DFT results

the gas-phase dissociation Au(NH3)⁻ (in loosely held pieces) → Au⁻ + NH3
functional: ωB97M-V//ωB97X-D3(BJ)
remark: not checked against measurements; unsure, as CCSD(T) disagrees
0 K dissociation energy: 0.29 eV

the gas-phase dissociation SiCl3Br⁺ → SiCl2Br + Cl⁺
functional: ωB97M-V//ωB97X-D3(BJ)
remark: not checked against measurements
0 K dissociation energy: 6.88 eV

GaH(OH)⁻(g) → Ga(OH)(g) + H⁻(g)
functional: ωB97M-V//ωB97X-D3(BJ)
remark: not checked against measurements
0 K dissociation energy: 1.67 eV

YBr⁻ formation by gas-phase elimination of atomic O from YOBr⁻
functional: ωB97M-V//ωB97X-D3(BJ)
remark: not checked against measurements
0 K dissociation energy: 7.30 eV

the gas-phase dissociation BCl3(NMe3)⁺ (in loosely held pieces) → BCl3⁺ + NMe3
functional: ωB97M-V//ωB97X-D3(BJ)
remark: not checked against measurements
0 K dissociation energy: 3.94 eV

gas-phase dissociation TiCl3(NHMe)⁺ → TiCl3 + NHMe⁺ (rearranged)
functional: ωB97M-V//ωB97X-D3(BJ)
remark: not checked against measurements; unsure, as CCSD(T) disagrees; the ion is at best metastable
0 K dissociation energy: -0.19 eV

SbI⁺ + I dissociation pathway of isolated SbI2⁺
functional: ωB97M-V//ωB97X-D3(BJ)
remark: not checked against measurements
0 K dissociation energy: 2.07 eV

cleavage of free GaCl(PH3)⁺ into GaCl and PH3 with the charge remaining on GaCl
functional: ωB97M-V//ωB97X-D3(BJ)
remark: not checked against measurements
0 K dissociation energy: 1.67 eV

cleavage of free RuH(CO)3⁺ into RuH(CO)2 and CO with the charge remaining on RuH(CO)2
functional: ωB97M-V//ωB97X-D3(BJ)
remark: not checked against measurements
0 K dissociation energy: 1.64 eV

gas-phase dissociation Ta(GeH3)Cl4⁺ (rearranged) → TaCl4 + GeH3⁺
functional: ωB97M-V//ωB97X-D3(BJ)
remark: not checked against measurements
0 K dissociation energy: 1.61 eV

gas-phase dissociation SiMe(OMe)3⁺ → Si(OMe)3 + CH3⁺
functional: ωB97M-V//ωB97X-D3(BJ)
remark: not checked against measurements
0 K dissociation energy: 4.47 eV

gas-phase dissociation CuCl(thf)⁻ (in loosely held pieces) → Cu(thf) + Cl⁻, thf: tetrahydrofuran
functional: ωB97M-V//ωB97X-D3(BJ)
remark: not checked against measurements
0 K dissociation energy: 1.53 eV

the gas-phase dissociation SiEt3⁻ → SiEt2⁻ + C2H5
functional: ωB97M-V//ωB97X-D3(BJ)
remark: not checked against measurements
0 K dissociation energy: 3.03 eV

the gas-phase dissociation PdI⁻ → Pd + I⁻
functional: ωB97M-V//ωB97X-D3(BJ)
remark: not checked against measurements; includes a large, rough spin-orbit shift
0 K dissociation energy: 1.14 eV

gas-phase dissociation Hf(NH2)(NMe2)3⁺ → Hf(NH2)(NMe2)2⁺ + NMe2
functional: ωB97M-V//ωB97X-D3(BJ)
remark: not checked against measurements
0 K dissociation energy: 2.51 eV

rearranged SiClBrI2⁺ → SiClI2 + Br⁺ (gas phase)
functional: ωB97M-V//ωB97X-D3(BJ)
remark: not checked against measurements
0 K dissociation energy: 5.99 eV